Calculated properties

unsupported 6-cation-layer ZrO$_2$ (101) slab cleaved from the tetragonal P42/nmc phase, indexed on a 3.6 × 3.6 × 5.2 Å cell, with 2 H2O taken up on each face, doped with 1 Sr for Zr and 1 O vacancy per 45 Å² cell, dopants in the second cation layer by r2SCAN on r2SCAN+rVV10 geometries (remark: not checked against measurements; includes a lasting rearrangement of the host) => solution energy (taking up rock-salt SrO and giving off monoclinic ZrO2) -0.165 eV per Sr